At the r2SCAN+rVV10//rev-vdW-DF2 level, CoH(tmeda)Cl adsorbed on Co(0001) (tmeda: tetramethylethylenediamine) (remark: the same calculation in rev-vdW-DF2 missed its lab check; some starts fell apart, so it may be short-lived) shows a formation energy referenced to solid Co and gas-phase CH4, NH3, HCl and H2 of 2.84 eV.
According to rev-vdW-DF2, Ir(CO)4 adsorbed on the Ir (111) facet (remark: this method missed its lab check; a ligand is bound by another atom than usual; some starts fell apart, so it may be short-lived) has a ΔEf [Ir(s), CH4(g), H2O(g), H2(g) reference] of 4.98 eV.
At the rev-vdW-DF2 level, CH2C(O)CHC(CH)O adsorbed on Rh(111) (remark: this method missed its lab check) shows a formation energy relative to CH4(g), H2O(g) and H2(g) of 5.54 eV.
At the r2SCAN+rVV10//rev-vdW-DF2 level, CH2CH(CH)O adsorbed on the Mo (321) facet (remark: the same calculation in rev-vdW-DF2 missed its lab check) shows a formation energy relative to CH4(g), H2O(g) and H2(g) of 1.56 eV.
According to optB88-vdW//rev-vdW-DF2, Al(acac)I adsorbed on Al/Rh-terminated RhAl(110) (acac: acetylacetonate) (remark: the same calculation in rev-vdW-DF2 missed its lab check; a pose with a barely broken bond is lower; some starts fell apart, so it may be short-lived) has a formation energy referenced to solid Al and gas-phase CH4, H2O, HI and H2 of -0.09 eV.
According to optB88-vdW//rev-vdW-DF2, surface-bound cyclo-CCHCHCHCH on Si-terminated, (210)-oriented TiSi (unit cell with b < c < a) (remark: the same calculation in rev-vdW-DF2 missed its lab check) has a formation energy (reference species: CH4(g), H2(g)) of 4.80 eV.
According to HSE06, interstitial H near the Si(001)/Si3N4 interface (1.5 Å into the amorphous Si3N4 from interface 1, bonded to 1 N at charge +1, bonded to 1 Si at charge -1, Fermi level at the VBM of Si, against H2 molecules) (remark: one site in one model; not checked against measurements) has a ΔHf (q = +1) of -0.39 eV and a ΔHf (q = -1) of 1.68 eV.
According to r2SCAN, O_i in a-In-Ga-O (In:Ga = 1:5) (at a site where it rests at charge 0 as a peroxide ion, with O bonded to Ga at 1.88 Å, In at 2.13 Å, and O bonded to Ga at 1.86 Å, Fermi level at the conduction band minimum, against ½O2) (remark: a learned potential made the glass; not checked against measurements, and a related check on crystals missed; one site in one model) has a charged-state formation energy (q = 0) of 0.88 eV.
According to HSE06, substitutional F at the O site in amorphous InGaZnO4 (O site, pre-defect bonds 1.85/1.86 Å to Ga and 2.11 Å to Zn, EF = EC, vs. ½F2 and ½O2) (remark: a learned potential made the glass; not checked against measurements; one site in one model; includes a lasting rearrangement of the glass) has a charged-state formation energy (q = -1) of -1.06 eV.
At the optB88-vdW//rev-vdW-DF2 level, Ni(CH3N(CH3)CH2CHN(CH3)CH3) on the Si-terminated NiSi2(111) surface (remark: the same calculation in rev-vdW-DF2 missed its lab check) shows a ΔEf [Ni(s), CH4(g), NH3(g), H2(g) reference] of 4.13 eV.
At the RPBE//rev-vdW-DF2 level, CH2C(CH)NCH adsorbed on the Si-terminated CoSi2(111) surface (remark: the same calculation in rev-vdW-DF2 missed its lab check) shows a formation energy relative to CH4(g), NH3(g) and H2(g) of 6.74 eV.
At the DD-PBE0 level, F_i in a-In-Ga-O (In:Ga = 1:1) (site of a twofold-coordinated fluoride anion at charge -1, F–In distances of 2.16 and 2.18 Å, Fermi energy at the conduction band edge, with respect to ½F2) (remark: a learned potential made the glass; not checked against measurements; one site in one model; includes a lasting rearrangement of the glass) shows a charged-state formation energy (q = -1) of -3.58 eV.
According to rev-vdW-DF2, Ir(CH3C(O)CHC(CH2)O) adsorbed on Si-terminated IrSi(011) (axes b < a < c) (remark: this method missed its lab check) has a ΔEf [Ir(s), CH4(g), H2O(g), H2(g) reference] of 4.86 eV.
At the HISS level, N on O's site in amorphous In-Zn oxide (In:Zn = 1:5) (at an O site originally bonded to Zn at 1.90 Å, Zn at 1.91 Å, Zn at 1.92 Å, In at 2.30 Å, Fermi level at the conduction band minimum, against ½N2 and ½O2) (remark: a learned potential made the glass; not checked against measurements, and a related check on crystals missed; one site in one model; may include the glass's own relaxation) shows a charged-state formation energy (q = +1) of 6.40 eV and a charged-state formation energy (q = -1) of 3.80 eV.
At the r2SCAN+rVV10//rev-vdW-DF2 level, N adatom on Ru(0001) already carrying 11.8 O atoms/nm² (periodic surface cell of 1.02 square nanometres) (remark: the same calculation in rev-vdW-DF2 missed its lab check on clean surfaces) shows a formation energy (reference species: NH3(g), H2(g)) of 1.29 eV and a change in adsorption energy relative to the clean surface (positive = weaker binding) of 1.67 eV.
At the HISS level, interstitial C near the interface of SiO2 with the polar 4H-SiC faces, (0001) and (000-1) (0.6 Å into the amorphous SiO2 from interface 2, the C face, (000-1), of 4H-SiC against SiO2, bonded to 1 C + 2 O at charge +2, bonded to 1 C + 1 H + 1 O + 1 Si at charge -2, Fermi level at the VBM of 4H-SiC, against graphite) (remark: one site in one model; includes a wider rearrangement of the stack; the defect moves or rebonds away from this site; not checked against measurements) shows a ΔHf (q = -2) of 10.03 eV.